Calculated properties

Crystal, Space group, Functional, Remark, Highest-frequency Γ mode without LO–TO splitting [cm⁻¹]
tetragonal CuIn5S4Se4, P-42m, PET-OMat-S (machine-learned potential), without LO-TO splitting, 301
tetragonal Ca5Mg, P4/mmm, GGA-PBEsol, without LO-TO splitting, 196